DFT results

## parallel bilayer of GaSe-type AlS on GaS in AbbA CaaC stacking, sites lettered from the bottom, anions in capitals, strained to a common lattice
rev-vdW-DF2 with spin-orbit coupling results
remark: not checked against measurements
VBM relative to the vacuum level above (at 0.20 of the way from Γ to K): -6.157 eV
VBM weight on layer 1 from the bottom: 56 %
VBM weight on layer 2 from the bottom: 44 %
CB edge position (M point) vs. top vacuum level: -4.328 eV
fraction of the CBM state localized on layer 1 from the bottom: 14 %
fraction of the CBM state localized on layer 2 from the bottom: 86 %

## an antiparallel bilayer of GaSe-type AlSe in AbbA BaaB stacking, sites lettered from the bottom, anions in capitals
rev-vdW-DF2 with spin-orbit coupling results
remark: not checked against measurements
VBM relative to the vacuum level above (at 0.21 of the way from Γ to K): -5.779 eV
VBM weight on layer 1 from the bottom: 50 %
VBM weight on layer 2 from the bottom: 50 %
CB edge position (M point) vs. top vacuum level: -4.164 eV
fraction of the CBM state localized on layer 1 from the bottom: 50 %
fraction of the CBM state localized on layer 2 from the bottom: 50 %

## PtS₂/CuGaP₂Se₆ heterostructure (monolayer on polar monolayer), √3×√3 on 1×1 cells, rotated by 30°, the polar layer strained to fit, the polar layer's dipole away from PtS2, which lies on its side without the Cu
HSE06 on r2SCAN+rVV10 geometries results
remark: not checked against measurements; the polarity is only the starting one, as the polar layer doesn't keep both
valence band edge with respect to the vacuum above, at K of the supercell's folded zone: -5.758 eV
VBM weight on layer 1 from the bottom: 99 %
VBM weight on layer 2 from the bottom: 1 %
conduction band minimum relative to the vacuum above (at 0.67 of the way from Γ to K in the supercell's folded zone): -4.361 eV
fraction of the CBM state localized on layer 1 from the bottom: 4 %
fraction of the CBM state localized on layer 2 from the bottom: 96 %

## 6-layer WS₂ stacked AbA BcB AbA BcB CaC BcB from bottom to top, sites lettered from the bottom, anions in capitals
rev-vdW-DF2 with spin-orbit coupling results
remark: not checked against measurements
energy of the valence band top at the Gamma point measured from the vacuum level above: -5.336 eV
VBM weight on layer 1 from the bottom: 1 %
VBM weight on layer 2 from the bottom: 7 %
VBM weight on layer 3 from the bottom: 16 %
VBM weight on layer 4 from the bottom: 33 %
VBM weight on layer 5 from the bottom: 35 %

## SnS-type PbSnSe₂ monolayer, SnSe side up and PbSe side down, relaxed from a polar start
HSE06 on r2SCAN+rVV10 geometries results
remark: not checked against measurements
E_VBM − E_vac,above at k = 0.83·ΓX: -4.866 eV
conduction band edge at a fraction 0.84 of the path from Γ to Y with respect to the vacuum level above the slab: -3.298 eV

## bilayer of GaSe-type Ga2SeTe (Te-Ga-Ga-Se from the bottom) on SnSe2 in AbC BccB stacking, sites lettered from the bottom, anions in capitals, strained to a common lattice
r2SCAN+rVV10 results
remark: not checked against measurements; rough, as the gap is nearly or fully closed
energy of the valence band top at the Gamma point measured from the vacuum level above: -5.501 eV
VBM weight on layer 1 from the bottom: 0.00 %
VBM weight on layer 2 from the bottom: 100 %
CB edge position (M point) vs. top vacuum level: -5.474 eV
fraction of the CBM state localized on layer 1 from the bottom: 96 %
fraction of the CBM state localized on layer 2 from the bottom: 4 %

## SnSSe/HfSe₂ heterobilayer (top/bottom) in AbC/AcB stacking, upper layer S-Sn-Se bottom to top, sites lettered from the bottom, anions in capitals, strained to a common lattice
r2SCAN+rVV10 results
remark: not checked against measurements
energy of the valence band top at the Gamma point measured from the vacuum level above: -5.598 eV
VBM weight on layer 1 from the bottom: 100 %
VBM weight on layer 2 from the bottom: 0.00 %
CB edge position (M point) vs. top vacuum level: -5.102 eV
fraction of the CBM state localized on layer 1 from the bottom: 1 %
fraction of the CBM state localized on layer 2 from the bottom: 99 %

## AbC AcB antiparallel stacking of bilayer CdI₂-type ZnBr₂, sites lettered from the bottom, anions in capitals
HSE06 on r2SCAN+rVV10 geometries results
remark: not checked against measurements
valence band edge position EV relative to E_vac above the slab (at 0.24 of the path from Γ to M): -7.775 eV
VBM weight on layer 1 from the bottom: 51 %
VBM weight on layer 2 from the bottom: 49 %
CB edge position (M point) vs. top vacuum level: -3.075 eV
fraction of the CBM state localized on layer 1 from the bottom: 43 %
fraction of the CBM state localized on layer 2 from the bottom: 57 %

## a 6-layer stack of BN in Ab Bc Ca Bc Ca Ab stacking, sites lettered from the bottom, anions in capitals
rev-vdW-DF2 with spin-orbit coupling results
remark: not checked against measurements
valence band maximum at the K point with respect to the top-surface vacuum level: -5.622 eV
VBM weight on layer 1 from the bottom: 100 %
VBM weight on layer 2 from the bottom: 0.00 %
VBM weight on layer 3 from the bottom: 0.00 %
VBM weight on layer 4 from the bottom: 0.00 %
VBM weight on layer 5 from the bottom: 0.00 %

## ML NbOI₂ (NbOI₂ structure), at -1% biaxial strain, relaxed from a polar start
r2SCAN+rVV10 results
remark: not checked against measurements
energy of the valence band top at the Gamma point measured from the vacuum level above: -5.539 eV
EC(Γ) − E_vac,top: -4.491 eV

## bilayer of GaSe-type Ga2SSe (Se-Ga-Ga-S from the bottom) on SnS2 in AbC BccB stacking, sites lettered from the bottom, anions in capitals, strained to a common lattice
r2SCAN+rVV10 results
remark: not checked against measurements
VBM relative to the vacuum level above (at 0.24 of the way from Γ to K): -6.303 eV
VBM weight on layer 1 from the bottom: 7 %
VBM weight on layer 2 from the bottom: 93 %
CB edge position (M point) vs. top vacuum level: -5.362 eV
fraction of the CBM state localized on layer 1 from the bottom: 98 %
fraction of the CBM state localized on layer 2 from the bottom: 2 %

## SnSSe/SnSe₂ heterobilayer (top/bottom) in AbC/BaC stacking, upper layer Se-Sn-S bottom to top, sites lettered from the bottom, anions in capitals, strained to a common lattice
optB86b-vdW results
remark: not checked against measurements
valence band edge referenced to the upper vacuum level: -6.347 eV
E_CBM − E_vac (top side): -5.809 eV

## SnSSe (S-Sn-Se from the bottom) on GaSe bilayer with the GaSe layer on AbbA and the SnSSe layer on BaC sites, sites lettered from the bottom, anions in capitals, strained to a common lattice
optB86b-vdW results
remark: not checked against measurements
valence band edge referenced to the upper vacuum level: -5.697 eV
E_CBM − E_vac (top side): -5.309 eV

## a 6-layer stack of WSe2 in AbA BcB AbA CaC AbA BcB stacking, sites lettered from the bottom, anions in capitals
r2SCAN+rVV10 results
remark: not checked against measurements
energy of the valence band top at the Gamma point measured from the vacuum level above: -5.097 eV
VBM weight on layer 1 from the bottom: 8 %
VBM weight on layer 2 from the bottom: 33 %
VBM weight on layer 3 from the bottom: 32 %
VBM weight on layer 4 from the bottom: 17 %
VBM weight on layer 5 from the bottom: 9 %

## a 4-layer stack of GaSe in AbbA BaaB AccA CaaC stacking, sites lettered from the bottom, anions in capitals
r2SCAN+rVV10 results
remark: not checked against measurements
VBM relative to the vacuum level above (at 0.07 of the way from Γ to K): -5.506 eV
VBM weight on layer 1 from the bottom: 13 %
VBM weight on layer 2 from the bottom: 35 %
VBM weight on layer 3 from the bottom: 37 %
VBM weight on layer 4 from the bottom: 14 %
EC(Γ) − E_vac,top: -3.789 eV

## an antiparallel bilayer of Sb2Te3 in AbCaB CbAcB stacking, sites lettered from the bottom, anions in capitals
r2SCAN+rVV10 results
remark: not checked against measurements
VBM relative to the vacuum level above (at 0.04 of the way from Γ to K): -4.849 eV
VBM weight on layer 1 from the bottom: 49 %
VBM weight on layer 2 from the bottom: 51 %
CBM with respect to the top-surface vacuum level (at 0.14 of the distance from Γ to M): -4.209 eV
fraction of the CBM state localized on layer 1 from the bottom: 44 %
fraction of the CBM state localized on layer 2 from the bottom: 56 %